Simulation summary

LDA run on scheelite-type PbWO4 (space group #88), under uniaxial strain of +1% in the [001] direction finished: hole conductivity effective mass (directional harmonic mean) = 1.557 mₑ
rVV10 run on triclinic C8H9NOSe (space group #2), at 1.5 GPa finished: hole conductivity effective mass (directional harmonic mean) = 3.365 mₑ
r2SCAN run on orthorhombic PbMgF4 (space group #63) (remark: doubtful) finished: hole conductivity effective mass (directional harmonic mean) = 2.234 mₑ
r2SCAN run on Ba2AgSbO6 (space group I4/m), +1.2% uniaxial strain along [001] (remark: doubtful: two programs disagree under PBEsol) finished: hole conductivity effective mass (directional harmonic mean) = 2.492 mₑ